First-principles data

[r2SCAN+rVV10] Ti₂WRh [P4/mmm, #123]: mean density of states in a window of roughly ±0.2 eV centred on EF = 0.607 states/eV per atom, mean Fermi speed = 4.240 10⁵ m/s
[PET-OMat-S (machine-learned potential)] MgRh2NiN [P4/mmm], neutral Ni vacancy, 30-atom cell, from the pure elements: formation energy E_f = 0.55 eV
[HSE06 hybrid DFT] CdBe₂Se₃ [Cc, #9]: computed energy band gap = 3.36 eV
[r2SCAN meta-GGA] Ru₂CoCu₂Al₅ [P4mm, #99], substitutional iron on the cobalt site, 1/4 substitution (remark: doubtful): unit-cell edge length a = 2.967 Å, c-axis length = 14.55 Å, avg. dopant–NN distance (14 neighbors) = 2.686 Å, change in average atomic volume = 0.097 %
[DFT-LDA] Ru₄IrNiAl₄ (1 1 0) surface [P4mm, #99], d_slab = 6.2 Å (remark: doubtful: it includes the strain energy of another functional's geometry): surface energy = 2.60 J m⁻²
[BEEF-vdW] MgZn₂S₃ [Cm, #8], substitutional indium on the zinc site, 1/10 substitution (remark: doubtful: it includes the strain energy of another functional's geometry): substitution energy = 1.77 eV
[optB88-vdW] Cd₃Zn₄Te₇ [P1, #1], neutral tellurium vacancy (site 2 of 7), 42-site supercell: computed largest Eg near the Fermi energy = 1.277 eV, computed energy gap between occupied and unoccupied states = 1.277 eV
[optB86b-vdW] Fe3Co2Ni3 [P3m1]: mean density of states in a window of roughly ±0.4 eV centred on EF = 1.333 states/eV per atom, spin polarization near the Fermi level = -22.08 %, largest atomic spin magnetic moment = 2.308 μ_B
[MACE-MPA-0 (machine-learned potential)] Cr₉Co₂Ir [Immm, #71]: incompressibility = 168 GPa
[PET-OMat-S (machine-learned potential)] Hf₄NbC₅ [I4/m, #87]: modulus of rigidity (Hill average) = 177.8 GPa, Hill-averaged Young's modulus = 428.6 GPa, C11 = 504.5 GPa, C12 = 120.3 GPa, C13 = 103.9 GPa, C33 = 518.0 GPa
[r2SCAN meta-GGA] WMn₂Ga (1 1 0) surface [P4/mmm, #123], d_slab = 4.2 Å (remark: doubtful): surface energy = 1.80 J m⁻²
[PBEsol+SOC] α-silver aluminate, substitutional chromium on the silver site, dopant: Cr, 25%: total spin moment ms of the cell = 4.988 μ_B, largest atomic spin magnetic moment = 3.834 μ_B, maximum magnitude of the site-projected orbital moment = 0.016 μ_B